B/P co-doped amorphous silica (3 B and 2 P per 14 Si, Si28B6P4O75 supercell), reaction P-O + HF → P-F + H-O of one molecule with one P-O bond, at one 1.56 Å bond picked for a low transition state, with the attacked P bonded to 4 O, and the leaving O to 1 P and 1 Si at an angle of 147° to the bond, at the transition state / r²SCAN+rVV10 (remark: the glass is a bond-switching model; other bonds change too; the highest of 3 saddles; the H passes by way of another atom; a higher saddle may lie on the way) / Bader charge of the attacked P: 3.78 e / Bader charge of the leaving O: -1.52 e / Bader charge of the molecule's F: -0.80 e / Bader charge of the transferred H: 0.69 e
P-doped amorphous SiO2 (PSG) with eight Si atoms for every P atom (simulation cell Si32P4O74), reaction P-O + H2 → P-H + H-O of one molecule with one P-O bond, at one 1.58 Å bond picked for a low product, with the attacked P bonded to 4 O, and the leaving O to 1 P and 1 Si at an angle of 147° to the bond, at the transition state / r²SCAN+rVV10 (remark: the glass is a bond-switching model; the highest of 2 saddles; the H passes by way of another atom; a higher saddle may lie on the way) / Bader charge of the attacked P: 3.66 e / Bader charge of the leaving O: -1.60 e / Bader charge of the molecule's attacking H: -0.41 e / Bader charge of the transferred H: 0.44 e